GGA-PBEsol predicts that tetragonal WTeMo2O12 (P4) (remark: doubtful) has a conduction-band effective mass of 0.22 m0. r²SCAN+D3(BJ) gives Mo_W (next to 3 S and 3 Se) in trigonal ordered WS0.5Se1.5 (P3m1) (1 in 8) a substitutional energy of -0.3 eV. LDA gives 1T-TiSe2 (P-3m1) a density of states within about 0.4 eV of the Fermi energy of 0.342 states/eV per atom. AM05 gives neutral Va_As in rhombohedral ordered Li3Sb0.5As0.5 (R-3m) (32-atom cell) (remark: doubtful: the moment doesn't fit the electron count, so bands are partly filled on this k-mesh) a calculated largest spacing between adjacent energy levels near the Fermi level of 0.420 eV and a calculated HOMO-LUMO energy gap ΔE_HL of 0.000 eV.